According to DFT (PBEsol), a sheet of HfZrS2Se2 (+2% biaxial strain in its plane) has a theoretical band gap of 0.82 eV.